At the RPBE level, diffusion of the pair of substitutional Cl and a vacancy on Al sites along the Σ3 (112)[1-10] symmetric tilt grain boundary in L12 Al3Sc (remark: not checked against measurements) shows a segregation energy from the same defect in bulk Al3Sc (negative if bound) of -1.39 eV.